Calculated properties

| Crystal | Case | Functional | Remark | Result |
|---|---|---|---|---|
| bare Cu(111) | reaction RuO4 → RuO3* + O* at a full inhibitor layer of ethanethiol (bound by EtSH → C2H5S* + ½ H2; 6.1 per nm²), less one molecule per cell,, 1.48 nm² cell, gas at 10 Pa | transition-state theory on rev-vdW-DF2//r2SCAN+rVV10 | not checked against measurements; from a constrained structure, not a true saddle; with estimated vibrations | Arrhenius activation energy referenced to the adsorbed state at 250 °C 0.87 eV; log10 of the surface reaction rate constant relative to the adsorbed state, k in s⁻¹, T = 250 °C 4.8; log10(k_rev/s⁻¹) at 250 °C 11.5; log10 of the forward rate per site in s⁻¹ at 250 °C, ignoring the reverse reaction 4.1 |
| Cl on Se's site beside a vacancy of Se in the same plane in free-standing monolayer 2H-WSe2 | - | rev-vdW-DF2 | not checked against measurements | zero-charge defect formation energy, reservoirs Cl2 gas and elemental solid Se 3.27 eV |
| Mo(110), with half a layer of O in threefold hollows (2×1) | N atom (in C6H18N3Ti; bonded to 2 C and Ti, and to Mo of the surface) of the adsorbed product of the step Ti(NMe2)4 → Ti(NMe2)3* + NMe2*, coverage 0.89 per nm² | r2SCAN on r2SCAN+rVV10 geometries | the product may have lower forms | N Bader charge (ground state) -1.24 e; Bader charge of N with the core hole (hole charge included) -1.20 e; Bader electrons gained by the adsorbate upon core-hole creation (overestimates the charge transfer) 0.58 |
| the reaction RhH* + H* → Rh* + H2* on Si-terminated MnP-type RhSi(011) (axes b < a < c) | - | rev-vdW-DF2 | the saddle is only one stage's, and another may be higher; DFT didn't follow the whole path | breaking Rh-H bond distance at the TS 1.64 angstrom; H–H distance of the newly forming bond in the transition structure 1.24 angstrom; rigid-slab imaginary frequency at the first-order saddle point, given as a positive number 288 1/cm; q_ads(TS), net Bader charge -0.51 e; ZPVE correction to the forward barrier height -0.12 eV |
| water-solvated [Ba(C2H6O7P2)(H2O)6] complex | distorted capped square antiprismatic, singlet, ligand bound by 1 alcohol OH and 2 phosphoryl O, protonated at coordinated alcohol O and phosphoryl O ×2; ligand, in any protonation state: 1-hydroxyethane-1,1-diphosphonate | ωB97M-V/SMD//B3LYP-D4 with no outer waters | - | intrinsic atomic orbital (IAO) charge of the Ba atom 1.82 e; intrinsic atomic orbital charge on the 1-hydroxyethane-1,1-diphosphonate ligand -1.81 e; average H2O ligand charge (IAO) 0.00 e; max q_IAO(H) 0.429 e |
| bare Ru(0001) | ordered monolayer of the thiol C11H24S (R-SH → RS* + ½ H2, R = undecyl) | rev-vdW-DF2 | not checked against measurements; a small difference, which magnifies errors | ΔE per added molecule (3.97 → 4.54 molecules/nm², ΔE < 0 favorable) -2.8 eV; ΔE per added molecule (4.54 → 5.29 molecules/nm², ΔE < 0 favorable) -2.8 eV |
| wurtzite GaN alloyed with Zn and Hf at 25% and 25% of the cation sites, respectively | unstressed, one Ga24Zn12Hf12N48 SQS, uniform polarity inversion across the flat-layer hexagonal state | HSE06 on r2SCAN+rVV10 geometries | - | theoretical energy gap (at the transition state) 2.15 eV |
| amorphous HfO2 surface bearing 6.7 OH groups per nm² | reaction O-H* + Hf(MeCp)2Me2 → O-Hf(MeCp)Me2* + MeCpH (Hf(MeCp)2Me2 = dimethylbis(methylcyclopentadienyl)hafnium) at a full inhibitor layer of aniline (bound by aniline + OH* → C6H6N* + H2O; 4.2 per nm²), less one molecule per cell,, surface cell area 1.19 nm² | rev-vdW-DF2//r2SCAN+rVV10 | not checked against measurements; a surface atom is drawn up, over an unknown barrier; one patch of a glass that a learned potential made | adsorbed-product state energy with respect to the isolated reactants 1.76 eV; E(separated products) − E(separated reactants) 0.84 eV |